Simulation summary

crystal	symmetry	case	theory	remark	bulk modulus [GPa]
Nb3Cu	Pm-3n	on the lattice of Nb3Au	DFT-HSE06	-	137
monoclinic Al₅P₃As₂	C2, no. 5	-	DFT-r2SCAN	-	85
hexagonal sodium copper selenide (NaCuSe)	P6₃/mmc, no. 194	-	BEEF-vdW	-	40
cubic Zr₆AgZn intermetallic	Pm3̄, no. 200	-	PET-OMat-S (machine-learned potential)	-	95
rhombohedral ZrTeHI	R3m, no. 160	-	rVV10	-	38
Sc2In2GaN5	R-3m	-	DFT-r2SCAN	-	205
hexagonal lithium beryllium phosphide (LiBeP)	P6₃/mmc, no. 194	-	MACE-MPA-0 (machine-learned potential)	-	65
hexagonal Co₃Pd intermetallic	P6̄m2, no. 187	-	PET-OMat-S (machine-learned potential)	-	179
rhombohedral scandium rhodium hydride (ScRhH₆)	R3̄m, no. 166	-	DFT-r2SCAN	-	91
monoclinic Ti₂W₅ intermetallic	C2/m, no. 12	-	PET-OMat-S (machine-learned potential)	-	222
NbV8Mo	C2/m	-	DFT-PBEsol	-	202
Mg2Rh2Ga3	C2/m	-	SevenNet-l3i5 (machine-learned potential)	doubtful: it relaxed to a cell whose proportions differ from the given one's by over 8%	93